We ran DFT-PBEsol on Mo1 Si1 Ti1 in Fmmm, No. 69 (on the lattice of ZrMoSi) and found that its dimensionless electron–phonon coupling λel-ph is 0.705 and its electronic mean free path ℓ at 300 K is 1.854 nm.
We ran DFT (r2SCAN) on TaRu3 in Pm-3m and found that its dimensionless electron–phonon coupling λel-ph is 0.760 and its electronic mean free path ℓ at 300 K is 5.013 nm.
We ran DFT-PBEsol on Au1 In1 Li2 in F-43m, No. 216 and found that its dimensionless electron–phonon coupling λel-ph is 0.444 and its electronic mean free path ℓ at 300 K is 11.21 nm.
When Al2 Nb1 Rh4 Ti1 in Pmm2, No. 25 (on the lattice of TiNbCo4Al2) is calculated with DFT (r2SCAN), the dimensionless electron–phonon coupling λel-ph is 0.453 and the electronic mean free path ℓ at 300 K is 3.490 nm.
We ran DFT-PBEsol on Co1 Ga2 in P4/mmm, No. 123 (+1% biaxial strain in the (110) plane) and found that its dimensionless electron–phonon coupling λel-ph is 0.348 and its electronic mean free path ℓ at 300 K is 11.26 nm.
When B1 Ru1 in Immm, No. 71 is calculated with DFT-PBEsol, the dimensionless electron–phonon coupling λel-ph is 0.219 and the electronic mean free path ℓ at 300 K is 17.84 nm.
We ran DFT (r2SCAN) on Ti3Cu in Pm-3n (on the lattice of Ti3Pd) and found that its dimensionless electron–phonon coupling λel-ph is 0.603 and its electronic mean free path ℓ at 300 K is 2.368 nm.
When Au1 Cu2 in Immm, No. 71 is calculated with DFT (r2SCAN), the dimensionless electron–phonon coupling λel-ph is 0.156 and the electronic mean free path ℓ at 300 K is 32.75 nm.